First-principles data

[r²SCAN ΔSCF on r²SCAN+rVV10 geometries] hydroxylated hexagonal La2O3(0001), with 10.0 OH per nm², surface O atom (bonded to 3 La, and to Hf of the adsorbate; 0.7 Å below the adsorbate-free surface's top heavy atom) beside intact adsorbed HfCl4, coverage 0.83 per nm² (remark: its lab check passed, but had no case like this; one of several forms of this termination; the surface is metastable, as it has a lower form; the substrate's O line converged slowly; a bond of the surface opens): O 1s core-level shift excluding final-state screening, relative to the same line of the substrate = 0.81 eV